DFT results

Task: estimate the Stillinger-Weber (force field) result for Cd₃Hg₂S₂Te₃ (#8).
Answer: softest optical mode frequency at q = 0 (negative if unstable) 42.36 cm⁻¹

Task: estimate the r2SCAN+D3(BJ) result for a neutral platinum monovacancy (VPt) (site 2 of 2) in TiPt₃Se₈ (#164) (simulation box of 36 atoms).
Answer: mean outward relaxation of the nearest neighbours around the defect -0.180 Å and max. displacement of host atoms 0.599 Å

Q: What does DFT-PBEsol give for the HfTiNbSi₆(110) surface (#44) (film thickness 6.9 Å)?
A: The N(E) within ~0.2 eV of EF is 0.516 states/eV per atom.

Q: What does HISS give for Hf₂N₂Se (#71)?
A: The theoretical band gap is 3.48 eV.

Q: What does DFT-PBEsol give for the Sc₄TiAs₅(110) surface (#87) (film thickness 11.9 Å)?
A: The theoretical band gap is 0.00 eV.

Task: estimate the N12 result for the RaWF₆(112̄0) surface (#166) (film thickness 3.8 Å) (remark: doubtful: it includes the strain energy of another functional's geometry).
Answer: surface energy 0.15 J m-2

Q: What does mBEEF give for a neutral arsenic-on-sodium antisite (AsNa) in NaAsS₂ (#9) (32-atom simulation cell, with respect to the elemental phases) (remark: doubtful: it includes the strain energy of another functional's geometry)?
A: The energy of formation is 3.88 eV.

Task: estimate the DD-RSH-CAM result for substitutional zirconium on the copper site (ZrCu) in chalcopyrite CuGaS₂ (#122) (1/8 substitution) (remark: doubtful).
Answer: total magnetic moment per cell 1 μB

Task: estimate the DFT (r2SCAN) result for a neutral chromium-on-thallium antisite (CrTl) in Tl₂Cr₂PbO₈ (#166) (26-atom simulation cell, with respect to the elemental phases).
Answer: energy of formation 0.60 eV

Task: estimate the DFT (r2SCAN) result for the Ru₃Co₂Ni(112̄0) surface (#156) (film thickness 3.9 Å).
Answer: magnetization M 0.91 Bohr magnetons per atom

Q: What does DFT-PBEsol give for Hf₄GaAsN₂ (#187)?
A: The elastic tensor component C33 is 305.1 GPa, the elastic tensor component C44 is 140.3 GPa, the ν (Hill average) is 0.246, the polycrystalline longitudinal elastic wave velocity vl is 5.122 km s⁻¹, the polycrystalline shear wave velocity is 2.971 km s⁻¹ and the Debye temperature from elastic constants is 397.6 K.

Q: What does hybrid DFT (HSE06) give for the Cu₂Al₃(112̄0) surface (#164) (film thickness 6.1 Å) (remark: doubtful: it includes the strain energy of another functional's geometry)?
A: The surface energy is 1.02 J m-2.

Q: What does DFT-PBEsol give for the (001) surface of Pt2AuAg8 (C2/m) (12.2 Å film)?
A: The N(E) within ~0.2 eV of EF is 0.333 states/eV per atom.

Q: What does optB88-vdW give for Hf₆Zr₂N (#225) (remark: doubtful: it includes the strain energy of another functional's geometry)?
A: The E_form is -0.48 eV/atom.

Q: What does DFT-PBEsol give for Ca substituting for Sn in SnS2 (I41/amd) (1 in 8)?
A: The ΔE_sub is -0.42 eV.

Task: estimate the MACE-MPA-0 (machine-learned potential) result for Co₄Cu₅ (#139).
Answer: mean atomic volume 11.5 Å3/atom